First-principles data

| crystal | case | method | remark | result |
|---|---|---|---|---|
| the aqueous cleavage of the Ga-N bond of [Ga(OH)3-NH2]⁻ (a cluster model of GaN in an alkali) by OH⁻ | 3 further explicit waters, etchant at 1 mol/L, hydrolysis | ωB97M-V/SMD//B3LYP-D4 | this method missed its lab check; continuum solvation is poor at so high a charge; the metal has fewer neighbors than in many solids, so may react far more easily than its film; the metal may hold too few waters; ωB97M-V's barriers on metals are below measured ones | ΔG‡(25 °C, largest rise from reactants or any earlier minimum) 14.2 kJ mol⁻¹; base-10 logarithm of the per-bond Eyring rate in s⁻¹ at 25 °C and an etchant concentration of 1 mol L⁻¹ 10.3 |
| O–O-preserving pathway for Zr–N cleavage by H2O2(aq) in a ZrF3-NHZr(OH)3 cluster representing the oxidized surface of zirconium nitride | 3 additional explicit water molecules, 1 M etchant, alternative to the lowest pathway found, incoming group binds to the metal first | PBE0-D3(BJ)/SMD//B3LYP-D4 | this method missed its lab check; the metal has fewer neighbors than in many solids, so may react far more easily than its film; the metal may hold too few waters; ωB97M-V's barriers on metals are below measured ones; forms with a further bridge, which can be much lower, were left out | ΔG‡(25 °C, largest rise from reactants or any earlier minimum) 49.6 kJ mol⁻¹ |